trigonal W3ZrSSe7 (#156) by PET-OMat-S (machine-learned potential) (remark: doubtful: it includes the strain energy of another functional's geometry) -> formation energy -0.66 eV per atom
Sb2PClI2 (Pmc21) by LDA -> formation energy -0.43 eV per atom
orthorhombic GeSb2Se2Te2 (#44) by SCAN (remark: doubtful: it includes the strain energy of another functional's geometry) -> formation energy -0.06 eV per atom
L12 Ag3In (#221) by PBE -> formation energy -0.04 eV per atom
monoclinic NiAu2AgSn4 (#10) by r2SCAN (remark: doubtful: it includes the strain energy of another functional's geometry) -> formation energy -0.11 eV per atom
trigonal Ag5LiF6 (#164) by SevenNet-0 (machine-learned potential) -> formation energy -1.28 eV per atom
hexagonal YTiO3 (#194) by MACE-MPA-0 (machine-learned potential) -> formation energy -3.33 eV per atom
half-Heusler VNiSb by PBE -> formation energy -0.13 eV per atom
trigonal RbAgI2 (#164) by PBE -> formation energy -0.90 eV per atom
monoclinic Ta3VO10 (#6) by LDA -> formation energy -2.87 eV per atom
SrCaSn2O6 (P4/mmm) by PW91 (remark: doubtful: it includes the strain energy of another functional's geometry) -> formation energy -2.20 eV per atom
rhombohedral ordered AlTe0.5Se0.5 (#160) by PET-OMAD-S+D3(BJ) (machine-learned potential) -> formation energy -0.37 eV per atom
CdSnSi2O7 (C2) by PBEsol -> formation energy -2.26 eV per atom
tetragonal InFePBr (#99) by LDA (remark: doubtful: it includes the strain energy of another functional's geometry) -> formation energy -0.06 eV per atom
tetragonal La2RuAlO6 (#87) by r2SCAN (remark: doubtful: it includes the strain energy of another functional's geometry) -> formation energy -2.96 eV per atom
CaCd2S3 (Cmmm) by AM05 -> formation energy -0.83 eV per atom
monoclinic Zr3GeO8 (#12) by MS2 (remark: doubtful: it includes the strain energy of another functional's geometry) -> formation energy -3.09 eV per atom
monoclinic ordered ReSe1.25S0.75 (#8) by r2SCAN+D3(BJ) -> formation energy -0.33 eV per atom
MgHfO3 (Cm) by SevenNet-l3i5 (machine-learned potential) -> formation energy -3.12 eV per atom
W2CrTeO12 (Imm2) by PBEsol -> formation energy -1.63 eV per atom
trigonal MgGeZnO3 (#156) by LDA (remark: doubtful: it includes the strain energy of another functional's geometry) -> formation energy -1.85 eV per atom
monoclinic ordered Ta0.5Nb0.5Al3 (#12) by PBE (remark: doubtful: it includes the strain energy of another functional's geometry) -> formation energy -0.37 eV per atom
monoclinic Zr4Ni4GeSi3 (#6) by PBEsol -> formation energy -0.95 eV per atom
tetragonal KTi2TaO6 (#99) by RPBE (remark: not the ground state) -> formation energy -2.43 eV per atom
rhombohedral SnCu (#166) by PBE -> formation energy 0.18 eV per atom
Al3NPAs (P3m1) by LDA -> formation energy -0.64 eV per atom
rock-salt ZrN (#225) by PBE+SOC -> formation energy -1.99 eV per atom; vs experiment: formation enthalpy = -87 kcal/mol (298 K)
AuLi2AsS4 (P-42m) by PET-OMat-S (machine-learned potential) -> formation energy -0.50 eV per atom
cubic La3Al (#221) by LDA -> formation energy -0.19 eV per atom
hexagonal ZrTaN2 (#174) by SevenNet-l3i5 (machine-learned potential) -> formation energy -1.33 eV per atom
orthorhombic Cu3GeTe (#47) by PET-OMAD-S (machine-learned potential) -> formation energy 0.36 eV per atom
trigonal ZrSnS3Se (#156) by r2SCAN+D3(BJ) -> formation energy -1.18 eV per atom